Computed values

Q: What does PBEsol ΔSCF on r2SCAN geometries give for a barium–zirconium defect pair (Ba(Hf)–Zr(Hf)) in monoclinic HfO₂ (P2₁/c) (charge -2, atom: Ba with 7 O at 2.36 to 2.61 Å, part of the defect) (remark: such values missed their lab check, which had only other elements)?
A: The Ba 3d XPS chemical shift vs. Ba on the Hf site (q = -2) is 0.04 eV.